DFT results

When Mn3Fe2OsPt4 in P4/mmm is calculated with GGA-PBE, the magnetic moment is 0.0 μB/atom.
We ran HSE on the potassium magnesium arsenide KMgAs in P4/nmm and found that its magnetic moment is 0.0 μB/atom.
We ran r²SCAN on the cesium gallium oxide CsGaO2 in Immm and found that its magnetic moment is 0.0 μB/atom.
When LiTiIrSn in F-43m is calculated with r²SCAN, the magnetic moment is 0.0 μB/atom.
When LuOBr in R-3m is calculated with r²SCAN, the magnetic moment is 0.0 μB/atom.
We ran r²SCAN+rVV10 on the lanthanum indium iodide La2InI2 in P-3m1 and found that its magnetic moment is 0.0 μB/atom.
We ran GGA-PBE on intermetallic Fe3Co2 in Pnma and found that its magnetic moment is 2.3 μB/atom.
We ran r²SCAN on La2Fe3Co3Ge2 in P-4m2 and found that its magnetic moment is 1.2 μB/atom.
When Mn2TeO6 in P-31m is calculated with GGA-PBE, the magnetic moment is 0.0 μB/atom.
We ran r²SCAN on IrSrGe2As in I4mm and found that its magnetic moment is 0.0 μB/atom.
We ran HSE06+D3 on WO2I2 in C2/c and found that its magnetic moment is 0.0 μB/atom.
When the barium thulium sulfide Ba3Tm2S6 in I4/mmm is calculated with HSE (remark: 4f moments left out), the magnetic moment is 0.0 μB/atom.
We ran r²SCAN on the titanium ruthenium hydride Ti3RuH8 in Pm-3m and found that its magnetic moment is 0.0 μB/atom.
We ran rev-vdW-DF2 on NaSn2As2 in R-3m and found that its magnetic moment is 0.0 μB/atom.
We ran GGA-PBE on AgHgF8 in C2/m and found that its magnetic moment is 0.0 μB/atom.
We ran r²SCAN on the manganese oxide MnO2 in Pbca and found that its magnetic moment is 0.0 μB/atom.
We ran r²SCAN+rVV10 on the thallium nickel cobalt oxide TlNi3CoO8 in R-3m and found that its magnetic moment is 0.0 μB/atom.
When the lithium copper rhenium oxide Li2CuRe3O12 in P-1 is calculated with r²SCAN, the magnetic moment is 0.0 μB/atom.
We ran r²SCAN+D3 on the sodium aluminum silicide NaAlSi5 in Cmc21 and found that its magnetic moment is 0.0 μB/atom.
When MgMn2(BO3)2 in P21212 is calculated with r²SCAN, the magnetic moment is 0.0 μB/atom.
When ScBeCH in R-3m is calculated with GGA-PBEsol, the magnetic moment is 0.0 μB/atom.
We ran r²SCAN+rVV10 on Be3SiB2 in Ia-3 and found that its magnetic moment is 0.0 μB/atom.
When SiS2 in Pa-3 is calculated with rev-vdW-DF2, the magnetic moment is 0.0 μB/atom.
When the titanium niobium oxide TiNb2O3 in P4/mmm is calculated with r²SCAN, the magnetic moment is 0.0 μB/atom.